{"formula": "MnTaB3", "sg": "Cmcm", "xc": "r²SCAN", "log-log slope of magnetic moment versus volume": 2.08, "hydrostatic bulk modulus [GPa]": 265}